First-principles data

According to harmonic transition-state theory on optB88-vdW//rev-vdW-DF2, the dissociation of adsorbed Hf(NH3)I4 into adsorbed Hf(NH2)I4 and H on the Hf/N-terminated HfN(100) surface (remark: the same calculation in rev-vdW-DF2 missed its lab check on barriers; a much lower path may exist) has a log10 of the forward rate constant in s⁻¹ (200 °C) of -5.1, a log10 of the forward rate constant in s⁻¹ (300 °C) of -2.1, a log10 of the forward rate constant in s⁻¹ (400 °C) of 0.0 and a log10 of the backward rate constant in s⁻¹ (300 °C, per site at unit coverages) of -8.1. According to harmonic transition-state theory on r2SCAN+rVV10//rev-vdW-DF2, the reaction Sc(Me-amd)Cp2* → ScCp2* + Me-amd* on Al/Sc-terminated Al3Sc(111) precovered with 2.0 (Cp) per nm² (2.03 nm² cell, Me-amd: N,N'-dimethylacetamidinate) (remark: the same calculation in rev-vdW-DF2 missed its lab check on clean surfaces' barriers; the barrier may be too high, as the path starts above the reactants' lowest state; the layer rearranges into a higher form than its reference, and a lower one may exist; DFT didn't follow the whole path; may be too fast, as any rise to the separated fragments isn't counted) has a log10 of the forward rate constant in s⁻¹ (200 °C) of -19.9, a log10 of the forward rate constant in s⁻¹ (300 °C) of -14.7, a log10 of the forward rate constant in s⁻¹ (400 °C) of -11.0 and a log10 of the reaction probability per collision from the gas (300 °C, if the layer doesn't block it) of -24.7. At the harmonic transition-state theory on rev-vdW-DF2 level, CHCHCC(O)CH2CH2CC* + O* -> CCHCC(O)CH2CH2CC* + OH* on Ir (100) (remark: this method missed its lab check on barriers) shows a log10 of the forward rate constant in s⁻¹ (200 °C, per site at unit coverages) of 4.3, a log10 of the forward rate constant in s⁻¹ (300 °C, per site at unit coverages) of 5.8, a log10 of the forward rate constant in s⁻¹ (400 °C, per site at unit coverages) of 6.8 and a log10 of the backward rate constant in s⁻¹ (300 °C, per site at unit coverages) of 8.4. At the harmonic transition-state theory on RPBE//rev-vdW-DF2 level, RuCl2(CO)3* + H* -> RuCl(CO)3* + HCl* on Ru (0001) (remark: the path's real top is probably higher; only an estimate, as no saddle converged) shows a log10 of the forward rate constant in s⁻¹ (200 °C, per site at unit coverages) of -3.2, a log10 of the forward rate constant in s⁻¹ (300 °C, per site at unit coverages) of -0.3 and a log10 of the forward rate constant in s⁻¹ (400 °C, per site at unit coverages) of 1.7. At the harmonic transition-state theory on RPBE//rev-vdW-DF2 level, the dissociation of Al(C2H5)3* into Al(C2H5)2* and C2H5* on the Al-terminated RuAl(100) slab precovered by CO at 7.4 per nm² (periodic surface cell of 1.07 square nanometres) (remark: the layer rearranges into a lower form than its reference; the barrier may be too high, as the path starts above the reactants' lowest state; the surface itself rearranges; the layer rearranges into a higher form than its reference, and a lower one may exist; an earlier saddle may be higher; may be too fast, as any rise to the separated fragments isn't counted; the reactant is unbound in this method, so this means little) shows a log10 of the forward rate constant in s⁻¹ (200 °C) of -3.4, a log10 of the forward rate constant in s⁻¹ (300 °C) of -0.7 and a log10 of the forward rate constant in s⁻¹ (400 °C) of 1.3. According to harmonic transition-state theory on r2SCAN+rVV10//rev-vdW-DF2, the surface step SiH2Cl2* → SiH2Cl* + Cl* on the Si-terminated (011) facet of MnP-structured RhSi (axis convention b < a < c) at 12.6 Si/nm² precoverage (periodic surface cell of 1.58 square nanometres) (remark: the same calculation in rev-vdW-DF2 missed its lab check on clean surfaces' barriers; the search may have missed a lower arrangement of the layer) has a log10 of the forward rate constant in s⁻¹ (200 °C) of 5.6, a log10 of the forward rate constant in s⁻¹ (300 °C) of 6.7, a log10 of the forward rate constant in s⁻¹ (400 °C) of 7.5 and a log10 of the reaction probability per collision from the gas (300 °C) of -5.6. At the harmonic transition-state theory on RPBE//rev-vdW-DF2 level, the dissociation of adsorbed CH3CH(CH3)OH into adsorbed CH3CH(CH2)OH and H on CH2CHCH2-precovered Mo(110) (2.7 CH2CHCH2 per nm²) (periodic surface cell of 1.12 square nanometres) (remark: may be too fast, as any rise to the separated fragments isn't counted; the reactant is unbound in this method, so this means little) shows a log10 of the forward rate constant in s⁻¹ (200 °C) of 0.6, a log10 of the forward rate constant in s⁻¹ (300 °C) of 2.6 and a log10 of the forward rate constant in s⁻¹ (400 °C) of 4.1. According to harmonic transition-state theory on optB88-vdW//rev-vdW-DF2, the reaction Al(N(CH3)2)2* → Al(N(CH3)2)* + N(CH3)2* on Al-terminated D023-ZrAl3(110) (remark: the same calculation in rev-vdW-DF2 missed its lab check on barriers) has a log10 of the forward rate constant in s⁻¹ (200 °C) of 4.7, a log10 of the forward rate constant in s⁻¹ (300 °C) of 6.3, a log10 of the forward rate constant in s⁻¹ (400 °C) of 7.4 and a log10 of the backward rate constant in s⁻¹ (300 °C, per site at unit coverages) of 6.9. At the harmonic transition-state theory on RPBE//rev-vdW-DF2 level, the reaction Al(dmap)I* → Al(dmap)* + I* on Al/Cu-terminated η2-CuAl(001) (axes b < c < a) (dmap: 1-dimethylamino-2-propoxide) (remark: the saddle has no imaginary mode on a rigid slab) shows a log10 of the forward rate constant in s⁻¹ (200 °C) of 9.2, a log10 of the forward rate constant in s⁻¹ (300 °C) of 9.7 and a log10 of the forward rate constant in s⁻¹ (400 °C) of 10.1. According to harmonic transition-state theory on r2SCAN+rVV10//rev-vdW-DF2, the reaction Ni(EtCp)2* → Ni(EtCp)* + (EtCp)* on Ni/Si-terminated NiSi(111) precovered with 1.3 (EtCp) per nm² (periodic surface cell of 1.54 square nanometres) (remark: the same calculation in rev-vdW-DF2 missed its lab check on clean surfaces' barriers; DFT didn't follow the whole path) has a log10 of the forward rate constant in s⁻¹ (200 °C) of 1.5, a log10 of the forward rate constant in s⁻¹ (300 °C) of 3.5, a log10 of the forward rate constant in s⁻¹ (400 °C) of 4.9 and a log10 of the backward rate constant in s⁻¹ (300 °C, per site at unit coverages) of -19.4. According to harmonic transition-state theory on rev-vdW-DF2, the reaction Mo(cyclo[CCHCHCHCHCH])* → Mo* + cyclo[CCHCHCHCHCH]* on Mo/Si-terminated tetragonal MoSi2(110) (remark: this method missed its lab check on barriers; DFT didn't follow the whole path) has a log10 of the forward rate constant in s⁻¹ (200 °C) of -1.6, a log10 of the forward rate constant in s⁻¹ (300 °C) of 0.9, a log10 of the forward rate constant in s⁻¹ (400 °C) of 2.7 and a log10 of the backward rate constant in s⁻¹ (300 °C, per site at unit coverages) of 11.8. According to harmonic transition-state theory on rev-vdW-DF2, *NH3 + *Br → *NH2 + *HBr over Si-terminated HfSi(210) (cell axes b < c < a) (remark: this method missed its lab check on barriers; a lower path, on which other bonds change too, may exist) has a log10 of the forward rate constant in s⁻¹ (200 °C, per site at unit coverages) of -8.7, a log10 of the forward rate constant in s⁻¹ (300 °C, per site at unit coverages) of -5.0, a log10 of the forward rate constant in s⁻¹ (400 °C, per site at unit coverages) of -2.4 and a log10 of the backward rate constant in s⁻¹ (300 °C, per site at unit coverages) of 9.4. At the harmonic transition-state theory on RPBE//rev-vdW-DF2 level, the surface step TiI4* + SiI3* → TiI3* + SiI4* on the Si/Ti-terminated (0001) face of Ti5Si3 (remark: the program warned about an electronic state; the barrier may be far too high, as the path may not begin at the reactant's lowest pose) shows a log10 of the forward rate constant in s⁻¹ (200 °C, per site at unit coverages) of -20.0, a log10 of the forward rate constant in s⁻¹ (300 °C, per site at unit coverages) of -14.3, a log10 of the forward rate constant in s⁻¹ (400 °C, per site at unit coverages) of -10.2 and a log10 of the backward rate constant in s⁻¹ (300 °C, per site at unit coverages) of -9.1. At the harmonic transition-state theory on RPBE//rev-vdW-DF2 level, the reaction Rh(CH2CHCHCH2)(Cp)* → Rh(cyclo[CCHCHCHCH])(CH2CHCHCH2)* + H* on Rh(111) precovered with 1.9 (Cp) per nm² (periodic surface cell of 1.57 square nanometres) (remark: an adsorbate's ring lies on the surface, and has nearly left its metal; an adsorbed state may be short-lived; may be too fast, as any rise to the separated fragments isn't counted; the reactant is unbound in this method, so this means little) shows a log10 of the forward rate constant in s⁻¹ (200 °C) of 7.1, a log10 of the forward rate constant in s⁻¹ (300 °C) of 8.1 and a log10 of the forward rate constant in s⁻¹ (400 °C) of 8.8. At the harmonic transition-state theory on RPBE//rev-vdW-DF2 level, the reaction NiCp(NO)* → Ni(cyclo[CCHCHCHCH])(NO)* + H* on Al/Ni-terminated NiAl(110) precovered with 10.7 H per nm² (periodic surface cell of 0.94 square nanometres) (remark: the layer rearranges into a higher form than its reference, and a lower one may exist; the barrier may be too high, as the path starts above the reactants' lowest state; may be too fast, as any rise to the separated fragments isn't counted) shows a log10 of the forward rate constant in s⁻¹ (200 °C) of -11.6, a log10 of the forward rate constant in s⁻¹ (300 °C) of -7.5 and a log10 of the forward rate constant in s⁻¹ (400 °C) of -4.6. At the harmonic transition-state theory on optB88-vdW//rev-vdW-DF2 level, the splitting of surface-bound Ta(NH)Cl4 into surface-bound TaCl4 and NH on the nitrogen-terminated (10-11) face of the epsilon phase of TaN (remark: the same calculation in rev-vdW-DF2 missed its lab check on barriers; a bond is so stretched that an adsorbate may be little more than its pieces; the saddle has no imaginary mode on a rigid slab; the barrier may be too low, as DFT didn't follow the whole path) shows a log10 of the forward rate constant in s⁻¹ (200 °C) of 3.4, a log10 of the forward rate constant in s⁻¹ (300 °C) of 5.0 and a log10 of the forward rate constant in s⁻¹ (400 °C) of 6.1. At the harmonic transition-state theory on r2SCAN+rVV10//rev-vdW-DF2 level, the reaction Ni(CH2CHCH2)(Cp)* → Ni(cyclo[CCHCHCHCH])(CH2CHCH2)* + H* on Si-terminated NiSi2(111) precovered with 2.6 N(CH3)2 per nm² (periodic surface cell of 1.15 square nanometres) (remark: the same calculation in rev-vdW-DF2 missed its lab check on clean surfaces' barriers; may be too fast, as any rise to the separated fragments isn't counted) shows a log10 of the forward rate constant in s⁻¹ (200 °C) of 1.7, a log10 of the forward rate constant in s⁻¹ (300 °C) of 3.7, a log10 of the forward rate constant in s⁻¹ (400 °C) of 5.1 and a log10 of the reaction probability per collision from the gas (300 °C, if the layer doesn't block it) of -2.6. According to harmonic transition-state theory on rev-vdW-DF2, the reaction CH3NC(CH3)(O)O* → CH3NC(CH3)O* + O* on Cu(111) (remark: this method missed its lab check on barriers) has a log10 of the forward rate constant in s⁻¹ (200 °C) of 11.4, a log10 of the forward rate constant in s⁻¹ (300 °C) of 11.7, a log10 of the forward rate constant in s⁻¹ (400 °C) of 11.9 and a log10 of the backward rate constant in s⁻¹ (300 °C, per site at unit coverages) of 0.4. According to harmonic transition-state theory on optB88-vdW//rev-vdW-DF2, CH3N(CH3)CH2CHN(CH3)CH3 ligand loss, Co(CH3N(CH3)CH2CHN(CH3)CH3)Cl2* → CoCl2* + CH3N(CH3)CH2CHN(CH3)CH3*, on the Co/Si-terminated (110) face of CoSi2 (remark: the same calculation in rev-vdW-DF2 missed its lab check on barriers; the barrier may be too low, as DFT didn't follow the whole path) has a log10 of the forward rate constant in s⁻¹ (200 °C) of 8.9, a log10 of the forward rate constant in s⁻¹ (300 °C) of 9.7, a log10 of the forward rate constant in s⁻¹ (400 °C) of 10.3 and a log10 of the backward rate constant in s⁻¹ (300 °C, per site at unit coverages) of 2.7. According to harmonic transition-state theory on optB88-vdW//rev-vdW-DF2, the reaction Co(acac)3* + O* → Co(acac)2* + CH3C(O)2CHC(CH3)O* on Co(0001) (acac: acetylacetonate) (remark: the same calculation in rev-vdW-DF2 missed its lab check on barriers; the barrier may be far too high, as the path may not begin at the reactant's lowest pose; DFT didn't follow the whole path) has a log10 of the forward rate constant in s⁻¹ (200 °C, per site at unit coverages) of -5.2, a log10 of the forward rate constant in s⁻¹ (300 °C, per site at unit coverages) of -1.9, a log10 of the forward rate constant in s⁻¹ (400 °C, per site at unit coverages) of 0.4 and a log10 of the backward rate constant in s⁻¹ (300 °C, per site at unit coverages) of 3.5. At the harmonic transition-state theory on optB88-vdW//rev-vdW-DF2 level, the reaction Ni(iPr-dad)* → Ni* + iPr-dad* on Al-terminated Ni2Al3(10-11) (iPr-dad: 1,4-diisopropyl-1,4-diazabutadiene) (remark: the same calculation in rev-vdW-DF2 missed its lab check on barriers; the barrier may be far too high, as the top wasn't joined to the reactant; no saddle, as the path falls straight to the products) shows a log10 of the forward rate constant in s⁻¹ (200 °C) of 8.1, a log10 of the forward rate constant in s⁻¹ (300 °C) of 8.9 and a log10 of the forward rate constant in s⁻¹ (400 °C) of 9.6. According to harmonic transition-state theory on r2SCAN+rVV10//rev-vdW-DF2, the reaction Ti(N(CH3)2)3(Cp)* → Ti(N(CH3)2)3* + (Cp)* on Si-terminated C54-TiSi2(111) precovered with 13.2 H per nm² (periodic surface cell of 1.82 square nanometres) (remark: the same calculation in rev-vdW-DF2 missed its lab check on clean surfaces' barriers; the surface itself rearranges; the layer rearranges into a lower form than its reference; counts from the reactant's rearranged layer; the top may be too high, as its layer is in a higher form than the reactant's; the search may have missed a lower arrangement of the layer; may include a further rebuilding of the surface; may be too fast, as any rise to the separated fragments isn't counted) has a log10 of the forward rate constant in s⁻¹ (200 °C) of -2.5, a log10 of the forward rate constant in s⁻¹ (300 °C) of 0.2 and a log10 of the forward rate constant in s⁻¹ (400 °C) of 2.1. According to harmonic transition-state theory on r2SCAN+rVV10//rev-vdW-DF2, the reaction Al(CH3CH(CH2)CH3)3* → Al(CH3CH(CH2)CH3)2* + CH3CH(CH2)CH3* on Al-terminated θ-CuAl2(001) precovered with 1.1 iPr-amd per nm² (1.83 nm² cell, iPr-amd: N,N'-diisopropylacetamidinate) (remark: the same calculation in rev-vdW-DF2 missed its lab check on clean surfaces' barriers; an adsorbed state may be short-lived; the layer rearranges into a higher form than its reference, and a lower one may exist; the barrier may be far too high, as the top wasn't joined to the reactant; no saddle, as the path falls straight to the products; may be too fast, as any rise to the separated fragments isn't counted) has a log10 of the forward rate constant in s⁻¹ (200 °C) of 6.8, a log10 of the forward rate constant in s⁻¹ (300 °C) of 7.5 and a log10 of the forward rate constant in s⁻¹ (400 °C) of 7.9. According to harmonic transition-state theory on RPBE//rev-vdW-DF2, NH2* → NH* + H* on the Sc/Si-terminated ScSi(010) surface (lattice constants c < a < b) has a log10 of the forward rate constant in s⁻¹ (200 °C) of -6.0, a log10 of the forward rate constant in s⁻¹ (300 °C) of -2.6, a log10 of the forward rate constant in s⁻¹ (400 °C) of -0.2 and a log10 of the backward rate constant in s⁻¹ (300 °C, per site at unit coverages) of 2.5.